Computed values

Ag and Co on each other's sites in AgCo2S4 [Fd-3m, cubic] (charge: 0) was studied in DFT (r2SCAN), where its energy to exchange two nearby atoms equals 1.19 eV.
Within r²SCAN+rVV10, Ca2NiGe [R3m, rhombohedral] is found to have a layer strain when freed of 2.0 %, a layer spacing in the crystal of 7.46 Å and a shortest contact between layers of 4.36 Å.